Within DFT (r2SCAN), Al$_{3}$NiAg$_{2}$ (space group P4/mmm) (lattice parameters set to Rh$_{2}$NiAl$_{3}$ values) is found to have an average nearest-neighbor distance of 2.520 Å and an average distance from the Ag site to its 14 nearest neighbors of 2.757 Å.
MoAs$_{2}$ (space group C2/m) (+4.5% [001]/[010] shear strain) was studied in DFT (r2SCAN), where its average nearest-neighbor distance equals 2.534 Å, its d$_{min}$(Mo–first shell) equals 2.555 Å and its maximum distance from Mo to its first-shell neighbors equals 3.327 Å.
Within DFT (r2SCAN), ZnBeTe$_{2}$ (space group P3m1) (under biaxial strain of -2.25% in the (0001) plane, other dimensions fixed) is found to have an average nearest-neighbor distance of 2.476 Å, a d$_{min}$(Te–first shell) of 2.436 Å and a maximum distance from Te to its first-shell neighbors of 2.606 Å.
KRbBr$_{2}$ (space group Fm$\bar{3}$m) (lattice parameters set to RbKCl$_{2}$ values) was studied in hybrid DFT (HSE06), where its average nearest-neighbor distance equals 3.374 Å and its average distance from the Br site to its 8 nearest neighbors equals 3.374 Å.
Within DFT (r2SCAN), Zr2PdPt3Al2 (space group P3m1) (on the lattice of Zr2PdNi3Al2) is found to have an average nearest-neighbor distance of 2.544 Å and an average distance from the Pt site to its 11 nearest neighbors of 2.678 Å.
ZrTeS$_{4}$ (space group P2/m) (+5.4% [100]/[010] shear strain) was studied in HSE06+D3, where its average nearest-neighbor distance equals 2.575 Å, its d$_{min}$(Zr–first shell) equals 2.566 Å and its maximum distance from Zr to its first-shell neighbors equals 2.573 Å.
ZrMo3C4 (space group I4/mmm) (on the lattice of ZrTa3C4) was studied in DFT (r2SCAN), where its average nearest-neighbor distance equals 2.245 Å and its average distance from the Mo site to its 6 nearest neighbors equals 2.254 Å.
Within DFT (r2SCAN), MoTa$_{3}$Si$_{2}$C$_{2}$ (space group P3m1) (lattice parameters set to Ta$_{3}$MoGa$_{2}$C$_{2}$ values) is found to have an average nearest-neighbor distance of 2.321 Å and an average distance from the Si site to its 12 nearest neighbors of 2.926 Å.
Pd$_{2}$Ti (space group I4/mmm) (uniaxial [100] strain of +3%, laterally clamped) was studied in DFT (r2SCAN), where its average nearest-neighbor distance equals 2.701 Å, its d$_{min}$(Pd–first shell) equals 2.701 Å and its maximum distance from Pd to its first-shell neighbors equals 3.344 Å.
Within r2SCAN+D3(BJ), WNbS2Se2 (space group P-6m2, hexagonal) (in the WVS2Se2 lattice) is found to have an average nearest-neighbor distance of 2.486 Å and an average distance from the Nb site to its 6 nearest neighbors of 2.553 Å.
Ga$_{3}$Tl$_{2}$P$_{3}$S$_{3}$ (space group Pm) (lattice parameters set to Tl$_{2}$In$_{3}$P$_{3}$S$_{3}$ values) was studied in hybrid DFT (HSE06), where its average nearest-neighbor distance equals 2.408 Å and its average distance from the Ga site to its 4 nearest neighbors equals 2.437 Å.
V5Mo2 (space group I4/mmm) (on the lattice of Ta5Mo2) was studied in DFT (r2SCAN), where its average nearest-neighbor distance equals 2.792 Å and its mean distance between the V site and its first-shell neighbors equals 2.923 Å.